| crystal | space group | method | result |
|---|---|---|---|
| BiPtSbO6 | P-31c, No. 163 | r²SCAN | ab-plane effective electron mass 1.1 m_e; electron effective mass along [001] 0.65 m_e |
| LaIr2AlB | Cmcm, No. 63 | r²SCAN | CIE L* 74; redness (a*) 1; b* value 1; C* (CIELAB color) 1 |
| Ba3Ac2UAs6 | C2/m, No. 12 | HSE | calculated smallest direct band-gap energy E_g,dir 1.16 eV; calculated energy gap including spin-orbit interaction 0.95 eV; calculated min. direct gap (incl. SOC) 1.06 eV |
| NiRh2B2 | C2/c, No. 15 | r²SCAN | ⟨V_Bader⟩(Ni) 9.5 Å³; ⟨V_Bader⟩(Rh) 13.7 Å³; ⟨V_Bader⟩(B) 6.5 Å³ |
| Sr2IrPdN | P4/mmm, No. 123 | r²SCAN | 4d-projected local density of states at the Fermi level per eV per strontium atom 0.22; 5d-projected local density of states at the Fermi level per eV per iridium atom 0.45; 4d-projected local density of states at the Fermi level per eV per palladium atom 0.14; 2p-projected local density of states at the Fermi level per eV per nitrogen atom 0.20 |
| Ir3Ga4 | R-3m, No. 166 | r²SCAN | mean Bader charge on iridium atoms -1.03 e; mean Bader charge on gallium atoms 0.78 e |
| MgIn | I41/amd, No. 141 | r²SCAN | Mg-site V_zz -0.11 ×10²¹ V/m²; η_Q(Mg) 0.00; magnitude of e²qQ/h at the Mg site 0.534 MHz; highest ν_NQR(Mg) 0.160 MHz; In-site V_zz 5.53 ×10²¹ V/m²; η_Q(In) 0.00 |
| AuHf4N3 | P63/mmc, No. 194 | r²SCAN | σ_abs/V for a small spherical nanoparticle in water at λ = 400–700 nm 25 μm²/μm³; σ_abs/V for a small spherical nanoparticle in water at λ = 700–1350 nm 3.7 μm²/μm³ |
| ordered LaPd2Sb1.5As0.5 | P-4m2, No. 115 | r²SCAN | 5d-projected local density of states at the Fermi level per eV per lanthanum atom 0.38; 4f-projected local density of states at the Fermi level per eV per lanthanum atom 0.10; 4d-projected local density of states at the Fermi level per eV per palladium atom 0.23; 5s-projected local density of states at the Fermi level per eV per antimony atom 0.026; 5p-projected local density of states at the Fermi level per eV per antimony atom 0.34; 4s-projected local density of states at the Fermi level per eV per arsenic atom 0.043 |
| RbVO2(SO4) | P212121, No. 19 | r²SCAN | E_form -2.1 eV/atom |
| AuZn8 | I4/mmm, No. 139 | r²SCAN | 5d-projected local density of states at the Fermi level per eV per gold atom 0.087; 3d-projected local density of states at the Fermi level per eV per zinc atom 0.010 |
| Fe3Co2Ni3 | Immm, No. 71 | r²SCAN | 3d-projected local density of states at the Fermi level per eV per iron atom 0.47; 3d-projected local density of states at the Fermi level per eV per cobalt atom 0.79; 3d-projected local density of states at the Fermi level per eV per nickel atom 0.38 |
| ErCu(TeO3)2Cl | P21/c, No. 14 | r²SCAN shifted to the HSE06 gap | refractive index at 589 nm at 3° to the c axis 1.87; b-axis refractive index at 589 nm 1.97; refractive index n for 589 nm light polarised nearly normal to the b–c plane 2.05 |
| CaY3Al2 | Pmma | r²SCAN | number of electrons in occupied 4d states per Y atom 2.1; occupied Y 4d band center relative to the Fermi level -1.44 eV; number of electrons in occupied 3p states per Al atom 2.7; occupied Al 3p band center relative to the Fermi level -1.52 eV |
| Dy2OSeF2 | P63/m | r²SCAN | O-site V_zz 1.33 ×10²¹ V/m²; η_Q(O) 0.14; magnitude of e²qQ/h at the O site 0.825 MHz; highest ν_NQR(O) 0.246 MHz; Se-site V_zz -5.14 ×10²¹ V/m²; η_Q(Se) 0.53 |
| Mo4O11 | P1, No. 1 | r²SCAN+U | distance to the convex hull 4 meV/atom; ρ 3.99 g/cm3 |